bare Mo(110), N atom (bonded to 2 C and W, and to Mo of the surface) of intact adsorbed W(NtBu)2(NMe2)2, coverage 0.65 per nm² by r2SCAN ΔSCF on r2SCAN+rVV10 geometries (remark: its lab check passed, but had no case like this; partly dissociated, with a bond stretched by over 18%; at best metastable, as a reacted form is lower) -> BE(N 1s) relative to the Fermi edge with single-line experimental calibration 398.15 eV
B_Ta in a-TaC, sample mean, one value per site by r2SCAN meta-GGA (remark: not checked against measurements; a learned potential made the glass) -> substitutional formation energy referenced to bulk B and bulk Ta 2.93 eV
Nb2N (P-31m), Li migration by the interstitial mechanism by r2SCAN meta-GGA (remark: not checked against measurements) -> migration energy in the (001) plane 1.36 eV, migration barrier in all three dimensions 1.45 eV, transition-state solution energy of Li, highest saddle, vs. elemental bulk Li 5.07 eV
NH₂/NH-terminated β-Si₃N₄(0001) with 6.0 NH₂ nm⁻² and 6.0 NH nm⁻², C atom (in a molecule with no bond to the surface; bonded to 2 H, N and C; one of 4 alike) of intact adsorbed SiH2(NEt2)2, coverage 0.67 × 10¹⁴ cm⁻² by PBEsol ΔSCF on r2SCAN+rVV10 geometries (remark: its lab check passed, but had no case like this) -> C 1s binding energy (referenced to the vacuum level of the adsorbate-free surface, calibrated to one measured line) 290.01 eV
an Al vacancy near the interface of SiO2 on the polar faces of Al0.25Ga0.75N, 0.6 Å into the Al0.25Ga0.75N from interface 1, the metal face, (0001), of Al0.25Ga0.75N against SiO2, at a site bonded to 3 N + 1 O by HSE06 hybrid DFT (remark: one site in one model; the defect moves or rebonds away from this site) -> total spin moment in charge state +3 0.00 μ_B, d_min(N–N) across the vacancy, q = +3 1.10 Å
V2N (P-31m), Mg migration by the interstitial mechanism by r2SCAN meta-GGA (remark: not checked against measurements) -> migration barrier in all three dimensions 1.12 eV, transition-state solution energy of Mg, highest saddle, vs. elemental bulk Mg 7.83 eV, true interstitial energy above the ground-state configuration on a host lattice site 0.33 eV, E_m for the direct interstitial mechanism, solute never residing on a host site 0.79 eV
monolayer MoS₂ capped with amorphous Al₂O₃, Mo atom (bonded to 5 S at 2.36 to 2.38 Å; 2.4 Å from the defect's centre; 3.0 Å into the monolayer MoS2 from the other interface) at an S vacancy (charge 0; 1.6 Å into the monolayer MoS2 from the interface) in a stack by HSE06 ΔSCF on HSE06+D3(BJ) geometries (remark: atoms' shifts narrowly missed their lab check; one small model of the interface) -> Mo 3d core-level shift (CLS) referenced to the same atom in the defect-free cell -0.08 eV
reaction of SnCl₂ with HI to form SnClI and HCl in the gas phase by transition-state theory with Eckart tunneling on PBE0-D3(BJ)//ωB97X-D3(BJ) (remark: the same calculation in ωB97M-V missed its lab check on rates; overstated, as the saddle lies below the reactants) -> log₁₀ of the second-order rate constant (cm³ molecule⁻¹ s⁻¹) in the infinite-pressure limit at 100 °C -10.0, log₁₀ of the second-order rate constant (cm³ molecule⁻¹ s⁻¹) in the infinite-pressure limit at 200 °C -10.6, log₁₀ of the second-order rate constant (cm³ molecule⁻¹ s⁻¹) in the infinite-pressure limit at 300 °C -10.9, log₁₀ of the second-order rate constant (cm³ molecule⁻¹ s⁻¹) in the infinite-pressure limit at 400 °C -11.2
InAlP2 (P-4m2) with Si on 6.25% of the Al sites (6.8×10²⁰ cm⁻³), ordered alloy, periodic array of neutral dopants, at the undoped r2SCAN lattice, no spin-orbit coupling by TASK on r2SCAN geometries (remark: not checked against measurements) -> number of free electrons per dopant atom 1
zinc-blende GaAs (F-43m), O on As's site, net spin 1 μB at charge 0 and 0 μB at charge -1 by DD-r2SCAN (remark: one charge is never the lowest (negative U); one vibration describes it poorly; from an extrapolated curve; such values missed their lab check) -> Huang–Rhys factor on the q = 0 potential energy surface, starting from the q = -1 structure 65
tantalum nitride (P-6m2), vacancy-assisted beryllium migration, Ta-site substitutional–vacancy pair, vacancy also on the Ta site by optB86b-vdW on r2SCAN geometries (remark: not checked against measurements; a structure wasn't relaxed in its final electronic state; activation energies built on it missed their lab check) -> energy barrier for migration parallel to [001] 2.96 eV, upper bound on the migration barrier for three-dimensional diffusion 3.44 eV, peak energy of the highest impurity–vacancy exchange step, measured from the most strongly bound impurity–vacancy pair 2.96 eV
monoclinic hafnium oxide, complex formed by hafnium-site barium and an interstitial lithium atom (Ba_{Hf}–Liᵢ), most favourable atomic arrangement for each defect charge by r2SCAN meta-GGA (remark: not checked against measurements) -> lowest eigenvalue of the elastic dipole tensor in charge state -1, with the Fermi level at the VBM (positive for lattice expansion) 26.8 eV, middle eigenvalue of the elastic dipole tensor, charge state -1, E_F at the valence band maximum (positive for lattice expansion) 32.9 eV, largest elastic dipole eigenvalue at charge -1, Fermi energy at the valence-band maximum (positive if the lattice expands) 40.6 eV